DFT results

compound	space group	system	functional	result
Sc5RhIn4	P4/mmm, No. 123	(101) surface plane, 12.5 Å thick film	MGGAC	density of electronic states g(E) within roughly 0.2 eV on either side of the Fermi level 0.558 states/eV per atom; highest spin moment of any atom 0.286 Bohr magnetons
GeBi2S2Te2	R3m, No. 160	2D form, 1 layer thick	DFT (LDA)	enthalpy of formation -0.2 eV/atom
dihafnium silicide	I4/mcm, No. 140	-	optB88-vdW	density of electronic states g(E) within roughly 0.4 eV on either side of the Fermi level 0.489 states/eV per atom
Sc4CBiPb	Cmcm	-	DFT-r2SCAN	average distance from Bi to its 9 nearest neighbors 3.156 Å
Na2CoF2Cl2	C2/m, No. 12	S(Cl), 1 of 8 replaced	DFT-r2SCAN	total magnetic moment per cell 13 Bohr magnetons; highest spin moment of any atom 2.638 Bohr magnetons
Hf3S2SeTe3	P31m, No. 157	-	HSE06+D3(BJ)	computed lowest direct band-gap energy E_dir 1.227 eV
CdZn2O3	I4/mmm, No. 139	(110) surface plane, 6.7 Å thick film	DFT-r2SCAN	ionisation energy 5.1 eV
Ca4SnP	P4/mmm	In substituting for Sn, 1 in 4	DFT-r2SCAN	unit-cell parameter a 5.101 Å; c 7.179 Å; average distance from the impurity site to the 8 nearest atoms 3.139 Å; relative change in mean atomic volume 0.904 %